DFT results

MACE-MPA-0 (machine-learned potential) predicts that Zn3Al2Ge3N8 (Pm) has a bulk modulus B of 98 GPa.
SevenNet-0 (machine-learned potential) gives Cd6S5Se (P3m1) a bulk modulus B of 49 GPa.
GGA-PBEsol gives Mg2Zn2S3Se (P3m1) (lattice fixed to that of Cd2Zn2S3Se) a bulk modulus B of 52 GPa.
DFT-LDA gives In2GaP3 (I-4m2) a bulk modulus B of 76 GPa.